{"formula": "Ga2O3 in the amorphous phase", "case": "Ga atom (bonded to 4 O; 3.27 Å from the defect) at an O vacancy holding one H (charge +1; as H on metal; the missing O was bonded to 3 Ga; nearest metals Ga at 2.0 Å, Ga at 2.0 Å, Ga at 2.2 Å, Ga at 3.1 Å and Ga at 3.3 Å)", "xc": "DFT (r2SCAN)", "remark": "not checked against measurements; a learned potential made the glass; without the cell's charged background, about 0.2 eV higher per unit of positive charge; with the core hole its sign may differ", "initial-state Ga 1s core-level binding energy shift relative to the Ga average in the defect-free film [eV]": 0.45, "Ga 1s binding energy shift in the initial-state approximation, relative to the same atom without the defect [eV]": 0.16}